First-principles data

Calculations on orthorhombic PdAgCuO4 (space group Imma, #74) (-1% isotropic strain within the (001) plane) with MACE-MPA-0 (machine-learned potential) yield a volume of 12.3 Å³/atom. With LDA, we obtain for monoclinic CoPtBr6 (space group C2/m, #12) (AFM, alternating (110) planes) a net moment of 0.00 μB/atom. Calculations on orthorhombic CoPt2AgAl4 (space group Pmmm, #47) with mBEEF yield a calculated band gap of 0.00 eV. With r2SCAN, we obtain for tetragonal CaGe4O4 (space group I4_1/amd, #141) a calculated smallest direct gap of 0.651 eV. With r2SCAN, we obtain for tetragonal AgPd2Zn (space group P4/mmm, #123) (initially P4/mmm) a density of states within about 0.2 eV of the Fermi level of 0.232 states/eV per atom, a shear modulus (Hill average) of 46.23 GPa, a Young's modulus (Hill average) of 125.4 GPa, an energy relative to the Fm-3m structure of -59.55 meV/atom, a Poisson's ratio (Hill average) of 0.356 and a longitudinal speed of sound in a polycrystal of 4.396 km/s. With HISS, we obtain for tetragonal Cr3FeS4 (space group I-42m, #121) a calculated band gap of 0.00 eV. Calculations on monoclinic Ge2H8NO2P (space group P2_1/c, #14) with rVV10 (remark: doubtful: it relaxed to a cell whose proportions differ from the given one's by over 8%) yield an energy of formation of -0.43 eV/atom. Calculations on triclinic Nb3VAu2 (space group P1, #1) with HISS yield a density of states within about 0.4 eV of the Fermi level of 0.496 states/eV per atom. With PBEsol, we obtain for hexagonal Cr5Ge3C (space group P6_3/mcm, #193) (-3.6% strain applied along the [0001] axis) a volume of 11.4 Å³/atom. Calculations on La2Cu2S5 (space group P42/m) with HSE06 yield a volume of 22.2 Å³/atom. Calculations on K2CuCl3 (space group I4/mmm) with r2SCAN yield an energy of formation of -1.51 eV/atom. Calculations on tetragonal MgSc2Ir (space group P4/mmm, #123) with revTPSS yield a density of states within about 0.2 eV of the Fermi level of 0.597 states/eV per atom and a mean Fermi velocity of 4.020 10⁵ m/s. With r2SCAN+rVV10, we obtain for HfTaSeTe3 (space group Pm) a volume of 27.5 Å³/atom. With HSE06, we obtain for rhombohedral Rh4BiP3S4 (space group R3, #146) (ordering with P1 symmetry, 50% of pairs unlike) a volume of 16.0 Å³/atom. Calculations on Fe3Sn4 (space group C2/m) (at 4.5 GPa) with PBEsol yield a lattice constant a of 12.04 Å, a lattice constant b of 4.065 Å, a lattice constant c of 5.190 Å, a density of 8.854 g/cm³, a mean distance to the nearest neighbour of 2.543 Å and a shortest distance from Fe to its first shell of neighbours of 2.527 Å. Calculations on hexagonal BaF2 (space group P6_3/mmc, #194) (under 4 GPa) with r2SCAN yield a hole mass (harmonic mean over directions) of 2.232 m_e and a median energy of the optical transitions of 13.80 eV. Calculations on tetragonal NbRh4Al5 (space group P4/mmm, #123) with HSE06 yield a calculated band gap of 0.00 eV. Calculations on hexagonal Co6In2SnSb (space group P-6m2, #187) with PET-OMat-S (machine-learned potential) yield a volume of 15.7 Å³/atom. Calculations on monoclinic ordered Ga2S0.5Te2.5 (space group C2/m, #12) with PBEsol yield a density of states within about 0.2 eV of the Fermi level of 0.393 states/eV per atom. With HSE06, we obtain for rhombohedral ordered Cd0.25Hg0.75S (space group R3m, #160) a calculated smallest direct gap of 0.707 eV. With SevenNet-l3i5 (machine-learned potential), we obtain for AuSbO2 (space group C2/m) a bulk modulus of 35 GPa. Calculations on Pu (space group Fddd) with MACE-MPA-0 (machine-learned potential) yield a lowest optical phonon at the zone centre (negative if imaginary) of 128.2 cm⁻¹. With r2SCAN, we obtain for RbTe (space group P-62m) (at 1 GPa) a volume of 45.4 Å³/atom. With WC, we obtain for orthorhombic MnPt7 (space group Cmmm, #65) a net moment of 0.53 μB/atom.